Na2BaSnS4 (I-42m)
functional: r²SCAN
volume per atom: 26.6 Å³ per atom

cubic Tl₂SiF₆ (Fm3̄m)
functional: HSE
E_f: -2.77 eV/atom

2H-TaNaS₂
functional: r²SCAN
E_f: -1.36 eV/atom

monoclinic Cu₄Na₃S₄ (P2/m)
functional: r2SCAN+rVV10
width of the transparency window above the lowest plasmon: 0.00 eV
width of the photon-energy interval showing hyperbolic behaviour: 1.23 eV
CIELAB chroma: 5
lightness L*: 49
CIELAB red–green component: -2
CIE 1976 colour parameter b*: -4

cubic TcReTa₂ (Fm3̄m)
functional: GGA-PBEsol
electron-phonon resistivity ρ_e-ph at room temperature in the lowest-resistivity direction (SOC included): 4.65 uOhm cm
anisotropy of the resistivity tensor (largest/smallest eigenvalue) with spin-orbit effects: 1
Ziman electron-phonon resistivity at 77 K with SOC: 0.60 uOhm cm
phonon-limited TCR at room temperature with SOC: 0.372 % per K
electron transport lifetime τ_tr at room temperature (Drude model, SOC included): 42.5 fs
plasma frequency (PBEsol+SOC): 4.97 eV

orthorhombic RbBr₂Cl (Pmc2₁)
functional: r2SCAN+rVV10
volume per atom: 34.0 Å³ per atom

orthorhombic PbAg₂Ra₂ (Immm)
functional: r2SCAN+rVV10
ρ: 8.76 g cm⁻³
crystal binding energy relative to isolated atoms: 2.91 eV/atom
electronic DOS g(E_F): 0.209 per eV per atom

tetragonal ThYSbTe (P4/mmm)
functional: r2SCAN, from the optical spectrum
conduction-electron plasma energy: 4.93 eV